reaction MoH2Cp2* + H* → MoHCp2* + H2* on Si-terminated Mo3Si(110)
functional: harmonic transition-state theory on r2SCAN+rVV10//rev-vdW-DF2
remark: the same calculation in rev-vdW-DF2 missed its lab check on barriers
log₁₀(k_1/s⁻¹), forward step, per site with θ = 1 for each adsorbed reactant, T = 200 °C: 11.0
log₁₀(k_1/s⁻¹), forward step, per site with θ = 1 for each adsorbed reactant, T = 300 °C: 11.4
log₁₀(k_1/s⁻¹), forward step, per site with θ = 1 for each adsorbed reactant, T = 400 °C: 11.8
log10 of the site-normalized backward rate constant in s⁻¹ at unit coverages, 300 °C: 8.4